Calculations on triclinic Ca₂Sb₂O₈ (space group P1̄, no. 2) with r²SCAN yield an elastic constant (C11) of 193 GPa, an elastic constant (C12) of 64.6 GPa, an elastic constant (C13) of 80.9 GPa, an elastic constant (C22) of 146 GPa, an elastic constant (C23) of 62.4 GPa and an elastic constant (C33) of 205 GPa.
Calculations on orthorhombic SnFeZnO₄ (space group Imma, no. 74) with r2SCAN+U yield an elastic constant (C44) of 77.0 GPa, an elastic constant (C55) of 64.9 GPa and an elastic constant (C66) of 3.3 GPa.
With r2SCAN+U, we obtain for CsK2Mn3(P2O7)2Cl (space group P2/c) an elastic constant (C11) of 81.1 GPa, an elastic constant (C12) of 21.0 GPa, an elastic constant (C13) of 16.8 GPa, an elastic constant (C22) of 112 GPa, an elastic constant (C23) of 26.9 GPa and an elastic constant (C33) of 78.5 GPa.
Calculations on orthorhombic Al₅Pd₂Y (space group Immm, no. 71) with r²SCAN yield an elastic constant (C44) of 46.6 GPa, an elastic constant (C55) of 59.3 GPa and an elastic constant (C66) of 56.3 GPa.
With r2SCAN+U, we obtain for orthorhombic FeAg₂F₅ (space group Immm, no. 71) an elastic constant (C11) of 194 GPa, an elastic constant (C12) of 70.4 GPa, an elastic constant (C13) of 37.2 GPa, an elastic constant (C22) of 106 GPa, an elastic constant (C23) of 31.3 GPa and an elastic constant (C33) of 77.8 GPa.
With r²SCAN, we obtain for hexagonal In₃Pd₂IrY₃ (space group P6̄2m, no. 189) an elastic constant (C11) of 138 GPa, an elastic constant (C12) of 86.8 GPa, an elastic constant (C13) of 89.4 GPa, an elastic constant (C33) of 107 GPa and an elastic constant (C44) of 39.8 GPa.
With r²SCAN, we obtain for orthorhombic NpCuKS₃ (space group Cmcm, no. 63) an elastic constant (C11) of 103 GPa, an elastic constant (C12) of 18.1 GPa, an elastic constant (C13) of 15.4 GPa, an elastic constant (C22) of 39.5 GPa, an elastic constant (C23) of 15.9 GPa and an elastic constant (C33) of 124 GPa.
Calculations on monoclinic GaC₄N₂H₄Cl₃ (space group C2/c, no. 15) with r2SCAN+rVV10 yield an elastic constant (C11) of 26.9 GPa, an elastic constant (C12) of 9.0 GPa, an elastic constant (C13) of 21.7 GPa, an elastic constant (C22) of 19.0 GPa, an elastic constant (C23) of 6.3 GPa and an elastic constant (C33) of 46.1 GPa.
Calculations on rhombohedral tin(IV) selenide (space group R3̄m, no. 166) with r2SCAN+rVV10 yield an elastic constant (C11) of 111 GPa, an elastic constant (C12) of 27.6 GPa, an elastic constant (C13) of 11.0 GPa, an elastic constant (C33) of 26.3 GPa, an elastic constant (C44) of 7.1 GPa and an elastic constant (C14) of -3.0 GPa.
Calculations on hexagonal W₄Zr₉B (space group P6₃/mmc, no. 194) with r²SCAN yield an elastic constant (C11) of 207 GPa, an elastic constant (C12) of 112 GPa, an elastic constant (C13) of 102 GPa, an elastic constant (C33) of 240 GPa and an elastic constant (C44) of 58.2 GPa.
Calculations on Sr3Zn2Ga2 (space group C2/m) with r²SCAN yield an elastic constant (C44) of 26.2 GPa, an elastic constant (C55) of 15.0 GPa, an elastic constant (C66) of 19.0 GPa, an elastic constant (C15) of 3.6 GPa, an elastic constant (C25) of -3.2 GPa and an elastic constant (C35) of 7.2 GPa.
With r²SCAN, we obtain for Ti2Nb5Mo4 (space group C2/m) an elastic constant (C44) of 16.8 GPa, an elastic constant (C55) of 50.4 GPa, an elastic constant (C66) of 37.0 GPa, an elastic constant (C15) of 3.5 GPa, an elastic constant (C25) of 7.5 GPa and an elastic constant (C35) of 16.1 GPa.